Q: What does rVV10 give for PdOF₃ [C2/m]?
A: The density ρ is 4.419 g/cm³, the average nearest-neighbour interatomic distance is 1.832 Å, the unit cell dimension a is 10.81 Å, the b-axis length is 3.533 Å, the unit-cell parameter c is 7.306 Å and the lattice angle β of the conventional cell is 104.8 °.

Task: estimate the GGA-PBEsol result for Zr₃AlS [Cmcm] (remark: without LO-TO splitting).
Answer: highest-frequency Γ mode without LO–TO splitting 451 cm⁻¹

Q: What does r²SCAN+rVV10 give for FeTi₂Si₂ [C2/m]?
A: The DOS within ~0.2 eV of E_F is 0.501 states/eV per atom.

Task: estimate the r²SCAN+SOC result for LaLi₅ [F4̄3m].
Answer: cell volume per atom 24 A^3/atom

Q: What does optB88-vdW give for rocksalt CdO (-1.6% (001) biaxial strain)?
A: The DOS within ~0.2 eV of E_F is 0.149 states/eV per atom.

Q: What does r²SCAN-L give for PtCu₆In [P6̄m2]?
A: The calculated E_g is 0.0 eV.

Task: estimate the AM05 result for Ag₂CuAl₃ [P3m1] (remark: doubtful).
Answer: DOS within ~0.2 eV of E_F 0.251 states/eV per atom

Q: What does GGA-PBEsol give for Co₆NiGe₄ [P3m1]?
A: The unit cell dimension a is 3.917 Å, the unit-cell parameter c is 9.790 Å, the density ρ is 8.970 g/cm³ and the average nearest-neighbour interatomic distance is 2.322 Å.

Task: estimate the GGA-PBEsol result for TaNbW2 [Fm-3m].
Answer: cell volume per atom 16 A^3/atom

Task: estimate the r²SCAN result for Mg8SeTe7 [Fmm2].
Answer: cell volume per atom 33 A^3/atom

Task: estimate the r²SCAN result for Cd₃ZnHg₂O₆ [C2/c].
Answer: conduction-band effective mass 0.55 m_0

Q: What does PET-MAD-S 1.6+D3(BJ) (machine-learned potential) give for Cd2SiGeP3As [P1]?
A: The cell volume per atom is 22 A^3/atom.

Q: What does rVV10 give for C₄H₁₆Cl₆N₂Pt [Immm] (pressure: 2 GPa)?
A: The calculated lowest direct bandgap is 1.857 eV.

Q: What does r²SCAN+rVV10 give for CsTaF₆ [R3̄m] (remark: doubtful: it includes the strain energy of another functional's geometry)?
A: The formation energy is -3.5 eV/atom.

Q: What does WC give for Ir₅Pt [P4/mmm]?
A: The DOS within ~0.2 eV of E_F is 1.030 states/eV per atom.

Q: What does v2-sregTM give for MnB₄ [Immm] (+3% [001]/[100] shear strain)?
A: The net magnetic moment μ is 0.1 Bohr magnetons per atom.

Task: estimate the PBEsol+D3(BJ) result for In3GaPAs3 [P3m1] (+1.5% biaxial strain in the (0001) plane).
Answer: calculated E_g 0.0 eV

Q: What does BEEF-vdW give for Pd₃Te₂ [Cmcm]?
A: The formation energy is -0.3 eV/atom.

Task: estimate the r²SCAN+D3(BJ) result for CdI2-type SiS₂.
Answer: onset of the high-absorption region (α ≥ 10/μm) 4.092 eV, 589 nm reflectivity 22.74 %, RI at 589 nm 2.823, extinction coefficient at 589 nm 0.000, RI at 193 nm 3.607 and extinction coefficient at 193 nm 1.880

Q: What does HSE give for CN [Pnnm]?
A: The calculated E_g is 5.4 eV.

Task: estimate the GGA-PBEsol result for Mn₆Bi₂P [P6̄2m] (remark: doubtful: it relaxed to a cell whose proportions differ from the given one's by over 8%).
Answer: net magnetic moment μ 1.7 Bohr magnetons per atom

Task: estimate the TM result for RuIrCo [P3m1].
Answer: net magnetic moment μ 0.6 Bohr magnetons per atom

Q: What does LDA give for Cd₃SnSeTe₃ [R3m]?
A: The cell volume per atom is 26 A^3/atom.

Task: estimate the PET-OMat-S (machine-learned potential) result for NbPd₂ [Immm] (-1.2% (001) biaxial strain).
Answer: strain energy 4.911 meV atom⁻¹ and mean in-plane stress (negative in compression) -4.120 GPa

Task: estimate the r²SCAN result for AcAuTeO6 [P312] (on the lattice of AcCuTeO6).
Answer: average nearest-neighbour interatomic distance 1.986 Å and average distance from the Au site to its 6 nearest neighbors 2.126 Å

Q: What does EV93 give for MoMnAs [P4/nmm] ([100] axis strained uniaxially by +1.5%)?
A: The calculated E_g is 0.0 eV.

Q: What does r²SCAN+D3(BJ) give for C₂₈H₂₂O₂S₄ [P2₁/c] (pressure: 0.5 GPa)?
A: The lowest zone-center optical phonon frequency (negative if imaginary) is 19.87 cm⁻¹.

Q: What does HSE give for A15 Nb₃Au?
A: The DOS within ~0.2 eV of E_F is 1.264 states/eV per atom, the Hill-averaged Poisson ratio is 0.384, the longitudinal sound velocity v_l (polycrystalline) is 4.808 km s⁻¹, the aggregate shear-wave velocity V_S is 2.089 km s⁻¹ and the θ_D from elastic constants is 270.1 K.
When it is measured, the Debye temperature is 280 K (A15, calorimetric).

Task: estimate the SevenNet-0 (machine-learned potential) result for NbMoCo₃Al₃ [Pmm2] (remark: without LO-TO splitting).
Answer: highest-frequency Γ mode without LO–TO splitting 369 cm⁻¹

Task: estimate the OFR2 result for K2PdNiH6 [P-3m1].
Answer: DOS within ~0.2 eV of E_F 0.091 states/eV per atom

Task: estimate the r²SCAN+rVV10 result for Mn₃As₂O₈ [P1̄] (remark: not the ground state).
Answer: maximum site-projected spin moment 4.331 Bohr magnetons

Task: estimate the SOGGA11 result for NaICl₂ [P6₃/mmc].
Answer: elastic constant C13 8.71 GPa, elastic constant C33 47.50 GPa, elastic constant C44 1.95 GPa, Hill-averaged Poisson ratio 0.355, longitudinal sound velocity v_l (polycrystalline) 2.930 km s⁻¹ and aggregate shear-wave velocity V_S 1.389 km s⁻¹